HSE06@PBE gives SnZrSr2O6 in I4/m a theoretical band gap Eg of 6.04 eV.

LAK predicts that FeTiO3 in R3c (remark: doubtful: so small a gap may close between the k-points) has a theoretical band gap Eg of 0.02 eV.

DFT-PBEsol predicts that RbKFBr in Pmmm has a theoretical band gap Eg of 4.46 eV.

PBE0@PBE predicts that KLaSn2O6 in Fm-3m has a theoretical band gap Eg of 4.02 eV.

PBE0 predicts that Ti2HfPb3O9 in Cmmm has a theoretical band gap Eg of 4.00 eV.

GW (G0W0 from PBE) gives AlIn2P2As in P3m1 (+1.5% isotropic strain within the (0001) plane) a theoretical band gap Eg of 1.14 eV.

r2SCAN+D3(BJ) gives a freestanding sheet of GaS (gallium(II) sulfide) (in the GaSe lattice) a theoretical band gap Eg of 1.99 eV.

DFT-PBEsol gives Sn2AgLi in P-3m1 (in the LiCuSn2 lattice) a theoretical band gap Eg of 0.00 eV.

GW (G0W0 from PBEsol) gives anatase hafnium oxide (-0.5% isotropic strain within the (001) plane) a theoretical band gap Eg of 6.52 eV. As measured, unstrained HfO2 (phase not stated) has a band gap of 5.68 eV (approximate value).

GW (G0W0 from PBE) predicts that TiSi2C3 in I-4m2 (-2% biaxial strain in the (001) plane) has a theoretical band gap Eg of 1.31 eV.

PBE0 predicts that Zn2CaP2 in P-3m1 (under biaxial strain of +3% in the (10-10) plane, other dimensions fixed) has a theoretical band gap Eg of 2.01 eV.

PBE0@PBE gives 2H-zinc sulfide a theoretical band gap Eg of 4.12 eV. Experiment gives it a band gap of 3.91 eV (2H, 2 K, gap at Gamma).